First-principles data

* Ge(110) covered by ZrAl3: r2SCAN interface energy 0.95 J/m2
* 3C-SiC(110) covered by Y: r2SCAN interface energy 0.80 J/m2
* InAs(001) covered by PtSn4: r2SCAN interface energy 0.48 J/m2
* Ni3B on 4H-SiC(0001): r2SCAN interface energy 1.38 J/m2